Simulation summary

Hg2GeSiP4 (I-4, No. 82) by SCAN+rVV10 => ΔEf -0.06 eV per atom
Cd6Rh2Pt (P-3m1) by SOGGA11 => ΔEf -0.06 eV per atom
CSi5 (C222, No. 21) by PET-OMat-S (machine-learned potential) => ΔEf 0.17 eV per atom
Bi2Au2Sn (P3m1) by PBEsol+D3 (remark: doubtful: it includes the strain energy of another functional's geometry) => ΔEf 0.05 eV per atom
Cu2LiSc2 (I4/mmm, No. 139) by PBEsol => ΔEf -0.08 eV per atom
Sn4TaS10 (P-3m1, No. 164) by r²SCAN+rVV10 (remark: doubtful: it includes the strain energy of another functional's geometry) => ΔEf -0.68 eV per atom
AuRuTi4 (P4/mmm, No. 123) by OFR2 (remark: doubtful: it includes the strain energy of another functional's geometry) => ΔEf -0.44 eV per atom
CaBa3S4 (Pmma, No. 51) by optB88-vdW (remark: doubtful: it includes the strain energy of another functional's geometry) => ΔEf -2.47 eV per atom
Au2AgSn4 (R-3m) by r²SCAN+SOC => ΔEf -0.05 eV per atom
ZnCa2O3 (P-3m1, No. 164) by RPA@r²SCAN (remark: doubtful: it includes the strain energy of another functional's geometry) => ΔEf -2.66 eV per atom
TiZr4C4 (I4/m, No. 87) by HSE06 (remark: doubtful: it includes the strain energy of another functional's geometry) => ΔEf -0.92 eV per atom
AlW5N6 (P3m1, No. 156) by PBEsol (remark: doubtful: two programs disagree under PBEsol) => ΔEf -0.38 eV per atom